First-principles data

When Bi<sub>2</sub>CdCa<sub>2</sub> (100) (Cmc2<sub>1</sub>, no. 36) (4.7 Å film) is calculated with HSE03+SOC, the calculated band gap E<sub>g</sub> is 0.56 eV.

When WV<sub>2</sub>CrN<sub>4</sub> (P-6m2, no. 187) is calculated with rMS-RPBEl, the density of states within about 0.4 eV of the Fermi energy is 0.520 states/eV per atom.

We ran LDA on the point defect V<sub>Si</sub><sup>×</sup> (next to 1 Ge and 3 Si) in ordered Ge<sub>0.25</sub>Si<sub>0.75</sub> (Pmmn, no. 59) (32-atom cell, Si-rich) and found that its ΔE<sub>f</sub> is 3.47 eV.

When the point defect B<sub>C</sub> (site 2 of 2) in CaCsCO<sub>3</sub>F (P-62m, no. 189) (1 in 6) is calculated with PBEsol (remark: doubtful: the moment doesn't fit the electron count, so bands are partly filled on this k-mesh), the calculated widest band gap in the vicinity of the Fermi level is 4.701 eV and the calculated ε(lowest unoccupied) − ε(highest occupied) is 0.000 eV.

When La<sub>4</sub>As<sub>2</sub>TeS (110) (Imma, no. 74) (12.2 Å film) is calculated with HSE06, the work function Φ is 2.67 eV.

We ran HSE06 on Ba2TeH2 (I4/mmm) and found that its cell length a is 4.387 Å, its length of lattice vector c is 13.94 Å, its theoretical density is 5.002 g cm⁻³, its mean NN distance is 2.866 Å and its minimum distance between any two atoms is 2.663 Å.

When Mn substituting for Ru in YRu2Ga2B (P4/mmm) (1 in 8) is calculated with PET-OMat-S (machine-learned potential), the ΔE<sub>sub</sub> is 0.50 eV.

When MgTiPdIn (P4mm) is calculated with HSE06, the density of states within about 0.4 eV of the Fermi energy is 0.507 states/eV per atom.

We ran r²SCAN on the point defect Ti<sub>Y</sub> in ScY<sub>2</sub>Te<sub>2</sub> (P4/mbm, no. 127) (1 in 12) and found that its density of states within about 0.4 eV of the Fermi energy is 0.868 states/eV per atom.

When In<sub>3</sub>Ag<sub>13</sub> (Amm2, no. 38) is calculated with r2SCAN+rVV10 (remark: doubtful), the density of states within about 0.4 eV of the Fermi energy is 0.249 states/eV per atom.

We ran LAK on a neutral Al-on-Ni antisite (site 2 of 3) in Rh2Ni5Al7 (P2/m) (28-atom cell, from the pure elements) (remark: doubtful: it includes the strain energy of another functional's geometry) and found that its ΔE<sub>f</sub> is 1.43 eV.

We ran HSE06 on AuRuNb (Cmcm, no. 63) (remark: doubtful: it includes the strain energy of another functional's geometry) and found that its formation energy per atom is -0.24 eV per atom.